Si(100)-(2×1), with one H on each dimer atom, Cl atom (bonded to Si of the surface) of reacted SOCl2 (split into ClOS (on Si) and Cl (on Si)), coverage 0.85 per nm² / HSE06 ΔSCF on r2SCAN+rVV10 geometries (remark: not checked against measurements; other products may be lower) / core-level Cl 2p3/2 binding-energy shift (relative to Cl bonded to S in gaseous SOCl2) -2.50 eV
OH-terminated α-cristobalite SiO$_2$(101) with 4.9 single Si-OH groups per nm², band of the O-H stretch of weakly hydrogen-bonded OH bonded to Si (the lower in wavenumber of 2 such; one mode per cell) at the reacting site after the step O-H* + HfBr4 → O-HfBr3* + HBr, 1.6 nm² cell / rev-vdW-DF2 (remark: not checked against measurements; the product may have lower forms) / infrared intensity (per cell, field normal to the surface) 120 km/mol